Computed values

LAK on r2SCAN geometries gives an O atom (bonded to 2 In and 1 Zn; 3.05 Å from the defect) at an O vacancy holding one H (charge -1; as H on metal; the missing O was bonded to 1 In and 2 Ga; nearest metals Ga at 1.7 Å, Ga at 1.8 Å, In at 2.5 Å, Ga at 3.4 Å and Zn at 3.4 Å) in amorphous InGaZnO₄ cooled from the melt at 270 K/ps (remark: such values missed their lab check; a learned potential made the glass; metals trap two of the electrons, and in HSE06 such forms are almost never as stable as charge +1; includes a lasting rearrangement of the glass) a ¹⁷O C_Q of 5.22 MHz.

r2SCAN predicts that Cu dissolved in niobium(III) nitride (NbN) (P6̄m2) (rich limits set by the pure elements or spontaneous vacancies, ignoring other compounds) (remark: not checked against measurements) has an activation energy for interstitial diffusion at equilibrium under Nb-rich conditions, referenced to the most stable site of 6.97 eV and an activation energy for interstitial diffusion at equilibrium under N-rich conditions, referenced to the most stable site of 9.63 eV.

ωB97M-V//r2SCAN+rVV10 predicts that the reaction O-H* + Hf(NMe2)4 → O-Hf(NMe2)3* + HNMe2 (Hf(NMe2)4 = tetrakis(dimethylamido)hafnium) at a full inhibitor layer of acetylacetone (enol) (bound by Hacac + OH* → C5H7O2* + H2O; 3.0 per nm²) on hydroxylated m-ZrO₂(1̄11) with 4.5 bridging OH/nm² (1.33 nm² cell) (remark: not checked against measurements) has a reaction energy with the products still adsorbed, referenced to the separated reactants of 1.74 eV.

PBE0-D3(BJ)//ωB97X-D3(BJ) predicts that gaseous PdBr (name: palladium monobromide) (remark: not checked against measurements) has a vertical electron affinity EA_v of 2.02 eV, an EA_adiab of 2.03 eV and an anion VDE of 2.05 eV.

harmonic transition-state theory on rev-vdW-DF2 predicts that the reaction AlH3I* + TiI3* → TiHI3* + AlH2I* on Al-terminated Al3Ti(110) (remark: this method missed its lab check on barriers) has a log10 of the forward rate coefficient in s⁻¹ per surface site at 200 °C, for unit coverages of the reactants of 10.3, a log10 of the forward rate coefficient in s⁻¹ per surface site at 300 °C, for unit coverages of the reactants of 10.7, a log10 of the forward rate coefficient in s⁻¹ per surface site at 400 °C, for unit coverages of the reactants of 11.0 and a log10 of the reverse rate constant in s⁻¹ at 300 °C, per site at unit coverages of 8.3.

HSE06-D3(BJ)//r2SCAN+rVV10 gives H2 adsorbed on a full inhibitor layer of (dimethylamino)trimethylsilane (bound by SiMe3(NMe2) + H* → SiC3H9* + C2H7N; 0.7 per nm²) on model SiOCH: methylated a-SiO₂, 2.8 Si-CH₃ nm⁻², 1.4 OH nm⁻² (1.45 nm² cell) (remark: r2SCAN+rVV10 missed its lab check on layers' densities and losses; one patch of a glass that a learned potential made; the slab may have a lower form) an energy of molecular adsorption, with negative values meaning bound of -0.05 eV.

r2SCAN+rVV10 gives an inhibitor layer of butyltrihydroxysilane (bound by Si(nBu)(OH)3 → SiC4H11O3* + ½ H2) on bare molybdenum(110) (1.54 nm² cell) (remark: this method missed its lab check on layers' densities and losses) a reaction energy per additional molecule on increasing the coverage from 0 to 0.7 nm⁻² of -2.73 eV, a reaction energy per additional molecule on increasing the coverage from 0.7 to 1.3 nm⁻² of -2.83 eV, a reaction energy per additional molecule on increasing the coverage from 1.3 to 2 nm⁻² of -2.87 eV, a reaction energy per additional molecule on increasing the coverage from 2 to 2.6 nm⁻² of -2.90 eV, a reaction energy per additional molecule on increasing the coverage from 2.6 to 3.3 nm⁻² of -2.87 eV and a reaction energy per additional molecule on increasing the coverage from 3.3 to 3.9 nm⁻² of -2.87 eV.

HSE06 (partly with r2SCAN force constants) + T-matrix and Boltzmann transport predicts that Fe on Al's site in wurtzite AlN (P63mc) (neutral, 5 unpaired electrons, 1e20 defects/cm³, averaged over directions) (remark: the same calculation in r2SCAN missed its lab check; leaves out scattering by the defect's spin or reorientation) has a phonon thermal conductivity at 300 K with mean free paths limited to 20 nm by boundary scattering of 30.9 W/(m K), a phonon thermal conductivity at 300 K with mean free paths limited to 100 nm by boundary scattering of 68.0 W/(m K) and a phonon thermal conductivity at 300 K with mean free paths limited to 1000 nm by boundary scattering of 123 W/(m K).

rev-vdW-DF2//r2SCAN+rVV10 gives the removal of one surface atom as IrBr3(g) on initially bare Ir(111), after adsorbing 3.9 Br per nm² (0.76 nm² cell) (remark: not checked against measurements; an upper bound) a removal energy at the easiest site found, with any ligands taken from the surface of 8.20 eV.

r2SCAN molecular dynamics gives one impact of a neutral 35 eV Ar atom on fluorinated monoclinic HfO2(-111), with 18.3 F per nm² (incident along the normal, on a line that passes 1.14 Å from F 1.0 Å above the top and 1.30 Å from Hf 0.5 Å below the top, slab at 0 K, depths below the host's highest atom, negative above it) (remark: one trajectory, not a mean) a nearest-neighbor distance of the projectile at t = 1 fs of 3.25 angstrom, a nearest-neighbor distance of the projectile at t = 6 fs of 2.65 angstrom, a nearest-neighbor distance of the projectile at t = 11 fs of 2.10 angstrom, a nearest-neighbor distance of the projectile at t = 16.3 fs of 1.70 angstrom, a nearest-neighbor distance of the projectile at t = 18.5 fs of 1.66 angstrom and a nearest-neighbor distance of the projectile at t = 22.2 fs of 1.80 angstrom.

RPBE//rev-vdW-DF2 gives CH3C(O)N adsorbed on Cu(111) (remark: the same calculation in rev-vdW-DF2 missed its lab check) an energy of formation from CH₄(g), NH₃(g), H₂O(g) and H₂(g) of 3.93 eV.

RPBE predicts that a Ru adatom on Pt(100) (remark: the same calculation in r2SCAN+rVV10 missed its lab check on metal adatoms) has an adsorption energy relative to the free atom (negative = bound) of -4.926 eV.